DFT results

HSE06 gives MgCdZn3Te5 in R3m a softest optical mode frequency at q = 0 (negative if unstable) of 24.76 cm⁻¹.
PBEsol predicts that SrCaNb2N2O4 in I4mm has an average volume per atom of 14 Å^3/atom.